Calculated properties

chd adsorbed on Ru(0001) precovered with 1.9 (EtCp) per nm² (1.59 nm² cell, chd: 1,3-cyclohexadiene) was studied in r²SCAN+rVV10//rev-vdW-DF2 (remark: the same calculation in rev-vdW-DF2 missed its lab check on clean surfaces; the clean surface's cell may differ in width), where its change in adsorbate binding energy from the clean surface (positive = weakened, negative = strengthened) equals 0.44 eV.
Within r²SCAN+rVV10, a polar o-phase (Pca21) Hf$_{0.5}$Zr$_{0.5}$O$_2$ (111) film with 5 layers of metal ions and vacuum on both sides (c-axis polarization, plane-by-plane Hf/Zr alternation, top and bottom each with 4 NH in place of O per 45 Å² cell) (remark: not checked against measurements) is found to have a ⟨M–O⟩ bond length of 2-coordinated O at the negative polar (P⁻) termination of 2.01 Å, a Bader charge averaged over O atoms bound to 2 cations on the face with negative polarization charge of -1.28 e, a ⟨M–O⟩ bond length of 3-coordinated O at the negative polar (P⁻) termination of 2.13 Å, a Bader charge averaged over O atoms bound to 3 cations on the face with negative polarization charge of -1.34 e, a ⟨M–O⟩ bond length of 4-coordinated O at the negative polar (P⁻) termination of 2.17 Å and a Bader charge averaged over O atoms bound to 4 cations on the face with negative polarization charge of -1.35 e.
Within hybrid DFT (HSE06), Zr_W+V_S defect complex in free-standing 2H-WS$_2$ single layer (remark: depends on the cell's size; such values missed their lab check) is found to have a trap level E$_t$ − E$_v$ (0/+1) of -0.16 eV, a trap depth E$_c$ − E$_t$ (0/+1) of 2.52 eV and a defect level ε(+1/0) with respect to the vacuum level of -6.27 eV.
the gas-phase dissociative ionization e⁻ + IrCp(CO)(PH3) → Ir(CO)(PH3)⁺ + Cp + 2 e⁻ was studied in r²SCAN-D4//ωB97X-D3(BJ) (remark: not checked against measurements), where its minimum energy thermochemically required for the reaction at 0 K equals 11.44 eV.
Within a mean-field microkinetic model on optB88-vdW//rev-vdW-DF2 (worse than guessing on published processes), thermal ALD of WSi2 on Si-terminated tetragonal WSi2(112) from WF6, then SiH4 (doses: 10 Pa for 2 s then 100 Pa for 10 s, with 5 s purges) (remark: this model missed its lab check; some by-products' volatility is assumed; saturation is unsure, as dense layers rebuild the surface; self-limited growth; the amount may depend on the film's assumed reach) is found to have a net number of Si atoms deposited per unit area per cycle at 400 °C of 23 atoms/nm² and a net number of W atoms deposited per unit area per cycle at 400 °C of 12 atoms/nm².
silicon interstitial in amorphous WSi$_2$ (starting positions at the largest voids, after relaxation, mean over sites) was studied in PBEsol on r²SCAN geometries (remark: the same calculation in r2SCAN missed its lab check; a learned potential made the glass; single hops understate the barrier to diffusion), where its min E$_m$ (single hop) equals 0.81 eV and its dissolution energy at the saddle point of the lowest-barrier hop, relative to bulk Si equals 0.89 eV.
the second transition state in the aqueous cleavage of the Si-N bond of SiF3-NHSiH3 (a cluster model of silicon nitride) by water (helped by H2PO4⁻) (3 further explicit waters, etchant at 1 mol/L, associative path; at this point: H transfer) was studied in ωB97M-V/SMD//B3LYP-D4, where its Si–N(leaving group) Wiberg bond index equals 0.62, its charge of the central Si in Knizia's intrinsic atomic orbital scheme equals 1.98 e and its leaving N atom charge (IAO) equals -1.08 e.
the aqueous equilibrium [In(HO2)(H2O)5]²⁺ + HO2⁻ ⇌ [In(HO2)2(H2O)5]⁺ (ligand, in any protonation state: peroxide) was studied in ωB97M-V/C-PCM//B3LYP-D4 with no outer waters (remark: the same calculation in ωB97M-V/SMD missed its lab check), where its log10 of the complex formation constant at 25 °C equals 23.4.
Within r²SCAN+rVV10, Sc-doped antipolar orthorhombic Pbca Hf$_{0.5}$Zr$_{0.5}$O$_2$ with 6.25% Sc on the cation sites and 1.56% charge-compensating O vacancies on the O sites (film constrained in plane to the (001) net of the polar phase, biaxially strained by +1%, own lowest-energy orientation, alloy modeled by one Hf$_{15}$Zr$_{15}$Sc$_2$O$_{63}$ SQS) is found to have a V per cation of 33.55 Å3 and a mean in-plane stress (tensile positive) of 3.0 GPa.
Within rev-vdW-DF2, C$_6$H$_6$ adsorbed on the Ir (111) facet is found to have a nearest surface Ir distance from adsorbate C of 2.18 Å and a longest C-C bond length in the adsorbate of 1.48 Å.
a polar o-phase (Pca21) HfO$_2$ (001) film with 6 layers of metal ions and vacuum on both sides (polarization along c, 1 F⁻ adsorbed on the positive surface and 1 H⁺ on the negative surface per 26 Å² cell) was studied in r²SCAN+rVV10 (remark: not checked against measurements), where its surface stress along the 5.01 Å cell edge (tensile positive) equals 1.71 N/m, its surface stress σ$_s$ perpendicular to the 5.01 Å cell vector (negative if compressive) equals -0.91 N/m and its unsigned shear surface stress along the cell's 5.01 Å side equals 2.42 N/m.
Within LDA on r²SCAN geometries, the γ-line for a rigid shift of 1/2[1$\bar{1}$0] on the (110) plane of PbS in Fm$\bar{3}$m, no. 225 (remark: not checked against measurements; the crystal is soft or unstable, so it depends on the cell's height) is found to have an unstable stacking fault energy γ$_{usf}$ with relaxation only normal to the slip plane of 499 mJ/m².
Substitutional O on the As site in AlAs (relaxed off-site O configuration, -1 charge state) was studied in DFT (r2SCAN), where its on-site spring constant k$_{min}$ of oxygen in the most compliant direction equals 4.5 eV/Å², its intermediate principal on-site spring constant k$_{mid}$ of oxygen equals 9.0 eV/Å² and its maximum principal value of the onsite force-constant tensor Φ$_{ii}$ of the oxygen atom equals 17.2 eV/Å².
The reaction Cl* + H* → HCl(g) (recombinative desorption; both atoms leave one Ge atom) with both atoms from the first of two neighbouring top atoms that aren't dimerised (GeH-Cl and GeH-H) on otherwise hydrogen-covered silicon (001)-(2×1) surface with a germanium top layer (slab model with a 2.36 nm² lateral cell) was studied in transition-state theory on ωB97M-V//r²SCAN+rVV10 (remark: r2SCAN+rVV10 missed its lab check on barriers), where its log₁₀ of the first-order rate constant for barrier crossing at 400 °C, in s⁻¹ equals -1.9, its log₁₀ of the first-order rate constant for barrier crossing at 600 °C, in s⁻¹ equals 1.7, its log₁₀ of the first-order rate constant for barrier crossing at 800 °C, in s⁻¹ equals 4.0 and its log₁₀ of the first-order rate constant for barrier crossing at 1000 °C, in s⁻¹ equals 5.6.
The reaction Ru(C6H6)(chd) → Ru(chd)* + C6H6* (Ru(C6H6)(chd) = (benzene)(1,3-cyclohexadiene)ruthenium) at a full inhibitor layer of bis(dimethylamino)dimethylsilane (bound by SiMe2(NMe2)2 → SiC4H12N* + C2H6N*; 1.1 per nm²), less one molecule per cell, on clean (100)-oriented TiN surface (1.78 nm² of surface per supercell) was studied in rev-vdW-DF2//r²SCAN+rVV10 (remark: not checked against measurements; from a constrained structure, not a true saddle), where its TS energy relative to separated reactants equals -0.24 eV, its E$_{TS}$ − E$_{IS}$, with the adsorbed state as initial state (IS) equals 0.55 eV and its TS energy on the inhibited surface relative to that on the uninhibited surface, each at its best site equals 0.45 eV.
Al(N(CH$_3$)$_2$)2(acac) adsorbed on the Al/Sc-terminated Al$_3$Sc(111) surface (acac: acetylacetonate) was studied in optB88-vdW//rev-vdW-DF2 (remark: the same calculation in rev-vdW-DF2 missed its lab check), where its adsorbate binding energy (negative = attractive) equals -2.15 eV and its formation energy referenced to solid Al and gas-phase CH$_4$, H$_2$O, NH$_3$ and H$_2$ equals 4.17 eV.
Within DFT (PBEsol), antipolar orthorhombic (Pbca) ZrO2 with Sc on 6.25% of the cation sites and compensating vacancies on 1.56% of the O sites (clamped to the polar phase's (001) plane at -3% biaxial strain, in its own lowest orientation, one quasi-random Zr30Sc2O63 cell) (remark: not checked against measurements) is found to have a pseudocubic lattice parameter, shortest axis of 4.898 Å, a length of the middle pseudocubic axis of 5.089 Å and a max(a$_{pc}$, b$_{pc}$, c$_{pc}$) of 5.290 Å.
Within DD-PBE0 on HSE06 geometries, a Zr self-interstitial in baddeleyite (ZrO$_2$) (charge -1, spin 1/2, about C1 symmetry, nucleus: O with 4 Zr at 2.14 to 2.26 Å, 2.15 Å from the atom with the most spin) is found to have a ¹⁷O A$_{iso}$ of -5.31 MHz, a ¹⁷O dipolar hyperfine coupling T (A∥ = a$_{iso}$ + 2T) of -2.31 MHz and an integrated spin magnetization in the atom's Voronoi volume of 0.017 electrons.
Within ωB97M-V//r²SCAN+rVV10, HfI4 adsorbed on dried amorphous SiO2, with strained, exposed Si and 1.4 free OH per nm² (coverage 0.69 per nm², reacted: its Hf on 1 O, 1 of its I on 1 Si, inserted into a surface bond, and in the surface 1 Si-O bond opened) (remark: the same calculation in r2SCAN+rVV10 missed its lab check; one small patch, and a learned potential made the glass; the surface is metastable, as it has a lower form; other products may be lower) is found to have a reactive adsorption energy relative to the gas-phase molecule (negative = exothermic) of -1.53 eV.
Within optB88-vdW//rev-vdW-DF2, atomic Cl adsorbed on Al-terminated θ-CuAl2(001) precovered with 5.5 Cl per nm² (1.46 nm² cell) (remark: the same calculation in rev-vdW-DF2 missed its lab check on clean surfaces) is found to have an adsorbate binding energy (negative = attractive) of -3.44 eV and a change in adsorbate binding energy from the clean surface (positive = weakened, negative = strengthened) of 0.50 eV.
the reaction Ru(acac)2(CO)2(g) + 1/2 Si2H6(g) → RuSi(s) + 2 CH3CHO(g) + 2 C2H4(g) + 4 CO(g) + 1/2 H2(g) (acac: acetylacetonate) was studied in optB88-vdW//rev-vdW-DF2 (remark: this method missed its lab check, putting depositions too far uphill), where its ΔE$_{elec}$ of reaction equals 5.14 eV, its ΔG$_{rxn}$ (200 °C, each gas at 1 bar) equals -0.54 eV, its ΔG$_{rxn}$ (300 °C, each gas at 1 bar) equals -1.63 eV and its ΔG$_{rxn}$ (400 °C, each gas at 1 bar) equals -2.70 eV.
Within rev-vdW-DF2, CH3CH(CH2)CH3 adsorbed on Al-terminated Al3Ta(110) is found to have a nearest surface Al distance from adsorbate C of 2.02 Å and an adsorbate C–C bond length of 1.53 Å.
Within harmonic transition-state theory on optB88-vdW//rev-vdW-DF2, SiBr$_3$CH$_3$(ads) → SiBr$_2$CH$_3$(ads) + Br(ads) on Si-terminated tetragonal MoSi$_2$(112) (remark: the same calculation in rev-vdW-DF2 missed its lab check on barriers) is found to have a log10 k$_{fwd}$ (s⁻¹) at 200 °C of 6.7, a log10 k$_{fwd}$ (s⁻¹) at 300 °C of 7.8, a log10 k$_{fwd}$ (s⁻¹) at 400 °C of 8.5, a common logarithm of the rate constant of the back reaction in s⁻¹ per site, at 300 °C and unit coverages of -5.0 and a log₁₀ of the surface reaction probability per collision from the gas phase at 300 °C of -3.9.
Within HSE06 + Boltzmann transport with a constant mean free path, Pt$_2$CuAl in P4/mmm, no. 123 (r2SCAN-relaxed structure) (remark: not checked against measurements) is found to have a three-axis-averaged transverse orbital Δρ/ρ(0) at Bℓ = 100 T nm (ℓ the mean free path) of 1.8 %, a three-axis-averaged transverse orbital Δρ/ρ(0) at Bℓ = 1000 T nm (ℓ the mean free path) of 57 %, an orbital Δρ/ρ (B ∥ I, three-axis average, Bℓ = 100 T nm) of 0.81 % and an orbital Δρ/ρ (B ∥ I, three-axis average, Bℓ = 1000 T nm) of 21 %.